Calculated properties

compound, system, theory, result
clean (110) face of GaAs, "reaction Te (adatom) + As (top layer) → Te (top layer) + As (adatom) (incorporation of an adatom), A = 1.35 nm² per surface cell", r2SCAN+rVV10, mean bond length ⟨d(Te–host)⟩ in the adatom configuration 2.71 angstrom; average bond length between Te in the topmost layer and the host atoms 2.76 angstrom
"H-covered Si(001)-2×1, strained by −3.0% in its plane", "neutral Te atom on Si's site, 2.22 nm² cell", r2SCAN+rVV10, "average Te bond length to host neighbours, layer 9 2.62 angstrom; ⟨d(Te–host)⟩, top layer, site's H removed 2.62 angstrom"